Calculations on Sr₂ScNbO₆ [P4/mmm, No. 123] with rSCAN (remark: doubtful) yield a conduction-band effective mass of 0.45 m0. Calculations on anti-K2NiF4-type Ba₄Sb₂O with RPBE yield a conduction-band effective mass of 0.24 m0. With SCAN, we obtain for YBO₃ [Pm3̄m, No. 221] a conduction-band effective mass of 0.47 m0. With PBE, we obtain for Y₂GeO₅ [C2/c, No. 15] (biaxially strained by +0.8% in the (001) plane) a conduction-band effective mass of 0.47 m0. Calculations on HfSn₃S₈ [C2/m, No. 12] with TPSS yield a conduction-band effective mass of 0.47 m0. With LDA, we obtain for SnHfSiO₆ [P2, No. 3] (+3% uniaxial strain parallel to [010]) a conduction-band effective mass of 0.77 m0. With PBE, we obtain for ZrHf₃O₈ [I4̄2d, No. 122] a conduction-band effective mass of 0.64 m0. Calculations on SnZnO₂ [P4mm, No. 99] (at 2 GPa) with PBE+D3+U yield a conduction-band effective mass of 0.46 m0. Calculations on NaBiO2 [C2/c] (+1.5% uniaxial strain along [001], other dimensions held) with PBE yield a conduction-band effective mass of 0.45 m0. With PBEsol, we obtain for LaScSe₃ [P3m1, No. 156] a conduction-band effective mass of 1.35 m0. With LDA, we obtain for Ca₃NSb [Pm3̄m, No. 221] (remark: doubtful: the gap is so narrow that the bands may be inverted) a conduction-band effective mass of 0.12 m0. Calculations on Mg₂CdZn₂O₅ [R3m, No. 160] with PBEsol yield a conduction-band effective mass of 0.19 m0.